Computed values

[DFT-PBE] BIn2OTi4 (#164): DOS at EF = 0.567 states/eV per atom
[SevenNet-0 (machine-learned potential)] potassium scandium zirconium oxide KScZr2O6 (#121): ΔHf = -3.03 eV per atom
[DFT-PBE] Ti2Si3C5 (R3m) (remark: doubtful): electron band mass = 1.00 m_0
[DFT-PBE] CGe3Hf2Si2 (#38): cell volume per atom = 20.3 Å3/atom